First-principles data

delafossite CuN₂Nb
functional: r²SCAN
static dielectric constant: 366

ClISn in Pnma
functional: r²SCAN+rVV10
formation energy: -0.9 eV/atom